DFT results

HSE06 on r2SCAN geometries run on non-crystalline In–Ga–Zn oxide with [In]:[Ga]:[Zn] = 4:1:1, O atom (bonded to 3 In; 3.13 Å from the defect) at interstitial H (charge -1; as H on metal; nearest metals Zn at 1.7 Å, In at 1.9 Å, In at 3.1 Å, Zn at 3.2 Å and In at 3.2 Å) (remark: such values missed their lab check; a learned potential made the glass; usually not the lowest form at this charge) finished: C_Q(¹⁷O) = 5.82 MHz
LAK on r2SCAN geometries run on In-Ga-O in the amorphous phase (In:Ga at. ratio 1:1), O atom (bonded to 2 In and 1 Ga; 2.82 Å from the defect) at two interstitial H from a split H2 (charge 0; as one H on metal and a hydroxyl; the metals nearest to either H are In at 1.8 Å, Ga at 2.3 Å, In at 2.7 Å, In at 2.7 Å and In at 2.8 Å) (remark: such values missed their lab check; a learned potential made the glass) finished: C_Q(¹⁷O) = 5.24 MHz
LAK on r2SCAN geometries run on non-crystalline In–Ga–Zn oxide with [In]:[Ga]:[Zn] = 2:1:3, O atom (bonded to 1 In, 1 Ga and 1 Zn; 3.08 Å from the defect) at an O vacancy (charge 0; the missing O was bonded to 1 In, 1 Ga and 1 Zn; nearest metals Ga at 1.7 Å, Zn at 1.7 Å, In at 2.2 Å, In at 3.0 Å and Zn at 3.3 Å) (remark: such values missed their lab check; a learned potential made the glass; the sign means little, as η is near 1) finished: C_Q(¹⁷O) = 5.14 MHz
HSE06 on r2SCAN geometries run on amorphous Ga2O3, O atom (bonded to 3 Ga; 3.14 Å from the defect) at interstitial H (charge +1; as a hydroxyl; nearest metals Ga at 2.3 Å, Ga at 2.6 Å, Ga at 2.7 Å, Ga at 2.7 Å and Ga at 2.9 Å) (remark: such values missed their lab check; a learned potential made the glass) finished: C_Q(¹⁷O) = 5.19 MHz